Calculated properties

PET-OMat-S (machine-learned potential) predicts that trigonal LaYGa2Al2 in P-3m1 has a single-crystal elastic constant C44 of 55.77 GPa, a Hill-averaged Poisson ratio of 0.240, a longitudinal sound speed in the polycrystalline material of 4.695 km s⁻¹, a speed of sound (shear waves, polycrystal) of 2.747 km s⁻¹ and a ΘD (elastic) of 319.1 K.
PET-OMAD-S (machine-learned potential) gives Ag2GeS3 in Cc (+1% biaxial strain in the (010) plane, other dimensions held) a frequency of the lowest Γ-point optical mode (negative values denote imaginary frequencies) of 30.97 cm⁻¹.
r²SCAN+SOC gives tetragonal Au4Al3 in I4/mmm a N(E) within ~0.2 eV of EF of 0.141 states/eV per atom.
hybrid DFT (HSE06) predicts that monoclinic Ga4Te3SSe2 in Cm has a formation enthalpy of -0.54 eV per atom.
rVV10 predicts that trigonal Zr2MoSe3Te3 in P3m1 (remark: without LO-TO splitting) has a highest optical phonon frequency at Γ of 252 cm⁻¹.
TM gives orthorhombic TiVIr2O8 in Immm a magnetic moment per atom of 0.05 Bohr magnetons per atom.
hybrid DFT (HSE06) gives orthorhombic BaScAgS2Se in Cmcm (P = 1 GPa) a calculated lowest direct bandgap of 2.093 eV.
DFT-PBEsol gives AlGeO3 in P-31m (at 10 GPa) a volume per atom of 11.0 Å^3/atom.
sX-LDA gives α-O in C2/m (P = 3 GPa) a frequency of the lowest Γ-point optical mode (negative values denote imaginary frequencies) of 187.5 cm⁻¹.
GW (G0W0 from PBE) predicts that reidite (ZrSiO4) in I41/a has a calculated bandgap of 6.19 eV. Experiment gives ZrSiO4 (amorphous) a band gap of 6.0 eV.
DD-RSH-CAM predicts that rhombohedral TlPF6 in R-3m has a calculated lowest direct bandgap of 10.09 eV.
SevenNet-0 (machine-learned potential) gives orthorhombic W3Ti in Pmm2 a volume per atom of 16.3 Å^3/atom.
BLYP gives BaPd2Sn in C2/m a N(E) within ~0.4 eV of EF of 0.614 states/eV per atom.
hybrid DFT (HSE06) gives monoclinic SrTeF6 in C2/m (remark: doubtful) a directionally averaged hole effective mass (harmonic mean) of 1.232 m0.
hybrid DFT (HSE06) predicts that hexagonal Sc2Si in P-62m (cell parameters taken from Ti2Si) has a N(E) within ~0.2 eV of EF of 0.786 states/eV per atom.
M06-SX gives tetragonal MgNiSi in P4/nmm a N(E) within ~0.2 eV of EF of 0.324 states/eV per atom.
hybrid DFT (HSE06) predicts that Lu4O in Pm-3m (remark: doubtful: it includes the strain energy of another functional's geometry) has a formation enthalpy of -1.02 eV per atom.
hybrid DFT (HSE06) predicts that cubic TaMo2 in Fd-3m has a frequency of the lowest Γ-point optical mode (negative values denote imaginary frequencies) of 116.5 cm⁻¹.
r²SCAN+rVV10 gives tetragonal TaCo3 in I4/mmm a N(E) within ~0.2 eV of EF of 0.864 states/eV per atom, a mean magnitude of the group velocity on the Fermi surface of 3.046 10⁵ m/s, a degree of spin polarisation around EF of -65.94 % and a maximum local spin moment of 1.245 Bohr magnetons.
DFT (r2SCAN) predicts that monoclinic SrCaPb2TeS3 in Pm has a frequency of the lowest Γ-point optical mode (negative values denote imaginary frequencies) of 26.25 cm⁻¹, an average electronic part of the relative permittivity of 7.119 and a zero-frequency electronic refractive index (directional average) of 2.668.
DFT-PBEsol predicts that trigonal In2AlN3 in P3m1 ((0001) biaxial strain, ε = -1%) (remark: without LO-TO splitting) has a highest optical phonon frequency at Γ of 742 cm⁻¹.
hybrid DFT (HSE06) predicts that orthorhombic CrIr in Pmma has a volume per atom of 12.6 Å^3/atom.
LDA (VWN) gives tetragonal InSc3Ag2 in P4/mmm a N(E) within ~0.2 eV of EF of 0.932 states/eV per atom.
DFT (r2SCAN) gives monoclinic K2ScInO4 in P2/m (remark: doubtful) a directionally averaged hole effective mass (harmonic mean) of 1.304 m0.
DFT-PBEsol gives HfZr3Au8 in Immm a N(E) within ~0.4 eV of EF of 0.491 states/eV per atom, an isotropic shear modulus μ (Hill approximation) of 40.50 GPa, an E_VRH of 112.5 GPa, a Hill-averaged Poisson ratio of 0.390, a longitudinal sound speed in the polycrystalline material of 3.810 km s⁻¹ and a speed of sound (shear waves, polycrystal) of 1.620 km s⁻¹.
DFT (LDA) predicts that tetragonal CoMn3Ni4 in P4/mmm (remark: not the ground state) has a N(E) within ~0.2 eV of EF of 1.540 states/eV per atom, a degree of spin polarisation around EF of -0.87 % and a maximum local spin moment of 1.632 Bohr magnetons.
hybrid DFT (HSE06) predicts that orthorhombic Ca6PtAg in Amm2 has a N(E) within ~0.2 eV of EF of 0.602 states/eV per atom.
PET-OMAD-S (machine-learned potential) gives monoclinic InGaBAlP4 in Pm a volume per atom of 19.0 Å^3/atom.
PET-OMAD-S (machine-learned potential) gives Cd2HgZnTe4 in P-4m2 a bulk modulus K of 42 GPa.
hybrid DFT (HSE06) gives rhombohedral Cu3VSSe3 in R3m a calculated bandgap of 1.77 eV.
HSE06+D3(BJ) predicts that tetragonal TaNb6VSe4 in I4mm has a volume per atom of 16.9 Å^3/atom.
DFT (LDA) predicts that cubic NaBaYWO6 in F-43m has a calculated lowest direct bandgap of 2.515 eV.